DFT results

* the aqueous cleavage of the Zr-N bond of Zr(OH)3-NH2 (a cluster model of the oxidised surface of a nitride of Zr) by HCl, 3 further explicit waters, etchant at 1 mol/L, its parts already together, a path on which the metal first binds the new group: r2SCAN-D4/SMD//B3LYP-D4 (remark: this method missed its lab check; includes the metal's uptake of water; the metal may hold too few waters) ΔG‡_TS2 vs. infinitely separated reactants, Zr-O formation with Zr-N scission, 25 °C -81.1 kJ/mol
* aqueous-phase scission of the silicon–germanium bond in SiH2(GeH3)-GeH3 (a molecular model for SiGe) by the NH2O⁻ ion, plus 3 explicit H2O, etchant conc. 1 M, proceeding associatively: PBE0-D3(BJ)/SMD//B3LYP-D4 (remark: this method missed its lab check; no saddle was found, so a constrained structure stands in for it; in ωB97M-V/SMD it lies below a neighboring minimum, so is no barrier from that side) ΔG(isolated reactants → transition state 2) for cleavage of the Si–Ge bond at 25 °C 24.2 kJ/mol
* aqueous cleavage of the Si-P bond of SiH2(OH)-PH2 (a cluster model of phosphorus-doped silicon) by OH⁻ with N(CH3)4⁺, reactants plus 3 explicit H2O, preformed etchant complex conc. 1 M, associative mechanism: PBE0-D3(BJ)/SMD//B3LYP-D4 (remark: this method missed its lab check; in ωB97M-V/SMD it lies below a neighboring minimum, so is no barrier from that side) ΔG(isolated reactants → transition state 2) for cleavage of the Si–P bond at 25 °C 3.2 kJ/mol
* silicon native-oxide cluster Si(OSiH3)(SiH3)2-H: Si-H cleavage by aqueous OH⁻ with N(CH3)4⁺, reactants plus 3 explicit H2O, preformed etchant complex conc. 1 M, associative mechanism: LC-ωPBE-D3(BJ)/SMD//B3LYP-D4 (remark: this method missed its lab check; no saddle was found, so a constrained structure stands in for it) ΔG(isolated reactants → transition state 2) for cleavage of the Si–H bond at 25 °C 41.9 kJ/mol
* Si–O bond cleavage by aqueous H2F3⁻ at Si(OH)2-O in the Si(OH)2O(SiH2O) ring (a cluster model of strained SiO2), plus 3 explicit H2O, etchant conc. 1 M, proceeding associatively: ωB97M-V/SMD//B3LYP-D4 (remark: this method missed its lab check; in ωB97M-V/SMD it lies below a neighboring minimum, so is no barrier from that side) Gibbs free energy of TS2 (Si–O bond cleavage with H transfer) relative to the separated reactants at 25 °C -29.9 kJ/mol
* OH⁻-induced Ge–O bond breaking in the oxidized-SiGe model compound Ge(OH)3-OSiH3 in water, plus 6 explicit H2O, etchant conc. 1 M, proceeding associatively: PBE0-D3(BJ)/SMD//B3LYP-D4 (remark: this method missed its lab check; in ωB97M-V/SMD it lies below a neighboring minimum, so is no barrier from that side) ΔG‡(TS2, H transfer) measured from the separated reactants at 25 °C 5.3 kJ/mol
* the aqueous cleavage of the Si-Cl bond of Si(SiH3)3-Cl (a cluster model of silicon after a halogen's etch) by H3PO4, 3 further explicit waters, etchant at 1 mol/L, associative path: PBE0-D3(BJ)/SMD//B3LYP-D4 (remark: this method missed its lab check; no saddle was found, so a constrained structure stands in for it) ΔG(isolated reactants → transition state 2) for cleavage of the Si–Cl bond at 25 °C 49.1 kJ/mol
* splitting of the Si(OH)2-Si bond by NH2O⁻ at a (100)-type edge atom of a water-solvated ten-atom silicon cage with dangling bonds saturated by hydrogen, plus 3 explicit H2O, etchant conc. 1 M, proceeding associatively: PBE0-D3(BJ)/SMD//B3LYP-D4 (remark: this method missed its lab check; in ωB97M-V/SMD it lies below a neighboring minimum, so is no barrier from that side) Gibbs free energy of TS2 (Si–Si bond cleavage) relative to the separated reactants at 25 °C -7.6 kJ/mol
* aqueous-phase Hf–O bond scission by HF + H3O⁺ in the HfO2 model cluster Hf(OH)3-OHf(OH)3, extra explicit H2O: 3, etchant: 1 mol/L, preassociated, pathway: metal binds incoming ligand first: LC-ωPBE-D3(BJ)/SMD//B3LYP-D4 (remark: this method missed its lab check; includes the metal's uptake of water; the metal may hold too few waters; forms with a further bridge, which can be much lower, were left out) ΔG(isolated reactants → transition state 2) for cleavage of the Hf–O bond at 25 °C -144.7 kJ/mol
* the aqueous cleavage of the In-As bond of In(OH)2(H2O)-AsH2 (a cluster model of InAs) by acid hydrolysis with H3O⁺, 6 further explicit waters, etchant at 1 mol/L, hydrolysis: PBE0-D3(BJ)/SMD//B3LYP-D4 (remark: this method missed its lab check; the vibrations don't confirm a saddle; includes the metal's uptake of water; the metal may hold too few waters) ΔG(isolated reactants → transition state 2) for cleavage of the In–As bond at 25 °C 26.3 kJ/mol
* aqueous cleavage of the Si-O bond of Si(OSiH3)2(O⁻)-OSiH3 (a cluster model of SiO2 in an alkali) by F⁻, plus 3 explicit H2O, etchant conc. 1 M, proceeding associatively: ωB97M-V/C-PCM//B3LYP-D4 (remark: this method missed its lab check; a structure keeps a stray imaginary mode; continuum solvation is poor at so high a charge) Gibbs energy of the second transition state relative to the separated reactants, Si–O forms and Si–O breaks, 25 °C 67.2 kJ/mol
* aqueous cleavage of the Si-Si bond of Si(OH)F-Si on an edge of a ten-atom cage cut from silicon and capped with H, as on a (100) face (a cluster model of silicon) by acid hydrolysis with H3O⁺, plus 3 explicit H2O, etchant conc. 1 M, proceeding associatively: LC-ωPBE-D3(BJ)/SMD//B3LYP-D4 (remark: this method missed its lab check; in ωB97M-V/SMD it lies below a neighboring minimum, so is no barrier from that side; probably too high, as the hydronium must stay beside the bond) ΔG‡(TS2, H transfer) measured from the separated reactants at 25 °C 94.4 kJ/mol, relative Gibbs energy of TS4 (2 H transfers, 25 °C, separated reactants taken as zero) 124.2 kJ/mol
* aqueous oxidation of the Si-Si bond of Si(OH)3-SiH2BH3⁻ (a cluster model of boron-doped silicon) by peracetic acid, stepwise oxidation mechanism, 3 additional explicit waters, etchant concentration 1 mol/L: PBE0-D3(BJ)/SMD//B3LYP-D4 (remark: this method missed its lab check; in ωB97M-V/SMD it lies below a neighboring minimum, so is no barrier from that side) ΔG‡(TS2, H transfer) measured from the separated reactants at 25 °C 75.4 kJ/mol
* the aqueous cleavage of the Si-Cl bond of Si(SiH3)3-Cl (a cluster model of silicon after a halogen's etch) by NH3, 3 further explicit waters, etchant at 1 mol/L, associative path: ωB97M-V/C-PCM//B3LYP-D4 (remark: this method missed its lab check; no saddle was found, so a constrained structure stands in for it) ΔG(isolated reactants → transition state 2) for cleavage of the Si–Cl bond at 25 °C 32.3 kJ/mol
* the aqueous cleavage of the Ga-P bond of Ga(OH)2(H2O)-PH2 (a cluster model of GaP) by water, 1 further explicit water, in pure water, hydrolysis: ωB97M-V/SMD//B3LYP-D4 (remark: this method missed its lab check; in ωB97M-V/SMD it lies below a neighboring minimum, so is no barrier from that side; includes the metal's uptake of water; the metal may hold too few waters) ΔG(isolated reactants → transition state 2) for cleavage of the Ga–P bond at 25 °C 11.6 kJ/mol
* Si–Si bond scission by HF2⁻ in water for the silicon model cluster SiH2(SiH3)–SiH3, plus 6 explicit H2O, etchant conc. 1 M, proceeding associatively: r2SCAN-D4/SMD//B3LYP-D4 (remark: this method missed its lab check; no saddle was found, so a constrained structure stands in for it) G_rel(TS2) for Si-Si scission and H transfer (T = 25 °C, isolated reactants = 0) 117.3 kJ/mol, G_rel of TS3 (Si–F formation + H transfer, 25 °C, zero at isolated reactants) 119.6 kJ/mol
* the aqueous cleavage of the Si-Cl bond of SiH3-Cl by HF, 3 further explicit waters, etchant at 1 mol/L, associative path: ωB97M-V/C-PCM//B3LYP-D4 (remark: this method missed its lab check; no saddle was found, so a constrained structure stands in for it) ΔG(isolated reactants → transition state 2) for cleavage of the Si–Cl bond at 25 °C 14.4 kJ/mol
* aqueous-phase scission of the silicon–germanium bond in Si(GeH3)2(OH)-GeH3 (a molecular model for SiGe) by the NH2O⁻ ion, plus 3 explicit H2O, etchant conc. 1 M, proceeding associatively: LC-ωPBE-D3(BJ)/SMD//B3LYP-D4 (remark: this method missed its lab check; the vibrations don't confirm a saddle) ΔG(isolated reactants → transition state 2) for cleavage of the Si–Ge bond at 25 °C 16.4 kJ/mol
* aqueous cleavage of the Si-Si bond of SiHF-Si on an edge of a ten-atom silicon cage capped with H, as on a (100) face (a cluster model of silicon), by F⁻ with NH4⁺, reactants plus 3 explicit H2O, preformed etchant complex conc. 1 M, associative mechanism: r2SCAN-D4/SMD//B3LYP-D4 (remark: this method missed its lab check; no saddle was found, so a constrained structure stands in for it; in ωB97M-V/SMD it lies below a neighboring minimum, so is no barrier from that side) Gibbs free energy of TS2 (Si–Si bond cleavage) relative to the separated reactants at 25 °C 53.5 kJ/mol
* the aqueous cleavage of the Mo-O bond of MoO2(OH)-OMoO2OH (a cluster model of MoO3) by F⁻, 6 further explicit waters, etchant at 1 mol/L, a path on which the metal first binds the new group: PBE0-D3(BJ)/SMD//B3LYP-D4 (remark: this method missed its lab check; no saddle was found, so a constrained structure stands in for it; includes the metal's uptake of water; the metal may hold too few waters; forms with a further bridge, which can be much lower, were left out) ΔG(isolated reactants → transition state 2) for cleavage of the Mo–O bond at 25 °C -39.2 kJ/mol
* the aqueous cleavage of the Hf-O bond of Hf(OH)3-OY(OH)2(H2O) (a cluster model of doped or mixed HfO2) by HF, 3 further explicit waters, etchant at 1 mol/L, a path on which the metal first binds the new group: ωB97M-V/SMD//B3LYP-D4 (remark: this method missed its lab check; includes the metal's uptake of water; the metal may hold too few waters; forms with a further bridge, which can be much lower, were left out) Gibbs free energy of TS2 (Hf–O bond cleavage with H transfer) relative to the separated reactants at 25 °C -104.9 kJ/mol
* acid attack by aqueous H3O⁺ on the silicon nitride model cluster SiF3-NHSi(NH2)3 with hydrolysis of its Si–N bond, plus 3 explicit H2O, etchant conc. 1 M, proceeding associatively: PBE0-D3(BJ)/SMD//B3LYP-D4 (remark: this method missed its lab check; in ωB97M-V/SMD it lies below a neighboring minimum, so is no barrier from that side) ΔG‡(TS2, H transfer) measured from the separated reactants at 25 °C -30.9 kJ/mol
* aqueous WO2(OH)-OWO2OH + HF reaction (W–O cleavage, WO3 cluster model), microsolvated with 1 extra explicit H₂O, c(etchant) = 1 mol L⁻¹, new group adds to the metal first: r2SCAN-D4/SMD//B3LYP-D4 (remark: this method missed its lab check; the vibrations don't confirm a saddle; includes the metal's uptake of water; the metal may hold too few waters; forms with a further bridge, which can be much lower, were left out) ΔG(isolated reactants → transition state 2) for cleavage of the W–O bond at 25 °C 8.2 kJ/mol
* aqueous cleavage of the As-O bond of As(OH)2-OAs(OH)2 (a cluster model of the native oxide of a III-V compound of As) by OH⁻, plus 3 explicit H2O, etchant conc. 1 M, proceeding associatively: PBE0-D3(BJ)/SMD//B3LYP-D4 (remark: this method missed its lab check; no saddle was found, so a constrained structure stands in for it; in ωB97M-V/SMD it lies below a neighboring minimum, so is no barrier from that side) ΔG(isolated reactants → transition state 2) for cleavage of the As–O bond at 25 °C 29.8 kJ/mol
* hydrolytic Si–O cleavage facilitated by aqueous ethylenediamine in a Si(OSiH3)3-OH cluster representing SiO2, plus 3 explicit H2O, etchant conc. 1 M, proceeding associatively: ωB97M-V/SMD//B3LYP-D4 (remark: this method missed its lab check; in ωB97M-V/SMD it lies below a neighboring minimum, so is no barrier from that side) ΔG‡(TS2, H transfer) measured from the separated reactants at 25 °C 35.9 kJ/mol
* the aqueous cleavage of the Si-O bond of Si(OH)3-OSi(OH)F2 (a cluster model of SiO2) by water (helped by H3PO4), 3 further explicit waters, etchant at 1 mol/L, associative path: ωB97M-V/C-PCM//B3LYP-D4 (remark: this method missed its lab check) ΔG‡(TS2, H transfer) measured from the separated reactants at 25 °C 74.8 kJ/mol, free energy of intermediate 2 (an adduct) with respect to the isolated reactants at 25 °C 68.3 kJ/mol
* the aqueous cleavage of the Si-N bond of SiF3-N(SiH3)2 (a cluster model of silicon nitride) by acetic acid, 3 further explicit waters, etchant at 1 mol/L, associative path: ωB97M-V/SMD//B3LYP-D4 (remark: this method missed its lab check; in ωB97M-V/SMD it lies below a neighboring minimum, so is no barrier from that side) ΔG‡(TS2, H transfer) measured from the separated reactants at 25 °C 9.0 kJ/mol
* aqueous cleavage of the In-O bond of In(OH)2(H2O)-OZn(OH)(H2O)2 (a cluster model of an oxide of In, Ga, Zn or Sn, such as IGZO or ITO) by oxalic acid, 3 additional explicit waters, etchant concentration 1 mol/L, via initial coordination of the entering group to the metal: PBE0-D3(BJ)/SMD//B3LYP-D4 (remark: this method missed its lab check; includes the metal's uptake of water; the metal may hold too few waters; forms with a further bridge, which can be much lower, were left out) Gibbs energy of the In–O bond-forming transition state (TS2) at 25 °C measured from the reactants at infinite separation -75.6 kJ/mol, Gibbs free energy of TS3 (In-O bond cleavage and H transfer) relative to the separated reactants at 25 °C -60.1 kJ/mol
* hydrolysis of the Ge-Ge bond in Ge(GeH3)(OH)2-GeH3 (a cluster model of germanium) in aqueous solution, 6 additional explicit water molecules, pure water, direct pathway without an adduct: ωB97M-V/C-PCM//B3LYP-D4 (remark: this method missed its lab check; in ωB97M-V/SMD it lies below a neighboring minimum, so is no barrier from that side) ΔG‡(TS2, H transfer) measured from the separated reactants at 25 °C 118.9 kJ/mol
* aqueous-phase Si-N cleavage by HF + H3PO4 in SiH(OH)2-NHSiH3 (SiN cluster model), reactants plus 3 explicit H2O, preformed etchant complex conc. 1 M, associative mechanism: PBE0-D3(BJ)/SMD//B3LYP-D4 (remark: this method missed its lab check; no saddle was found, so a constrained structure stands in for it) ΔG(isolated reactants → transition state 2) for cleavage of the Si–N bond at 25 °C -9.9 kJ/mol
* aqueous SiF3-N(CH3)SiH3 + HF reaction (Si–N cleavage, SiCN cluster model), plus 3 explicit H2O, etchant conc. 1 M, proceeding associatively: ωB97M-V/C-PCM//B3LYP-D4 (remark: this method missed its lab check; in ωB97M-V/SMD it lies below a neighboring minimum, so is no barrier from that side) ΔG‡(TS2, H transfer) measured from the separated reactants at 25 °C 20.1 kJ/mol
* aqueous cleavage of the Si-Si bond of Si(OH)-Si at a corner of a ten-atom cage cut from silicon and capped with H, as on a (111) face (a cluster model of silicon) by water (helped by H3PO4), plus 3 explicit H2O, etchant conc. 1 M, proceeding associatively: ωB97M-V/C-PCM//B3LYP-D4 (remark: this method missed its lab check; no saddle was found, so a constrained structure stands in for it; in ωB97M-V/SMD it lies below a neighboring minimum, so is no barrier from that side) Gibbs free energy of TS2 (Si–Si bond cleavage) relative to the separated reactants at 25 °C 97.0 kJ/mol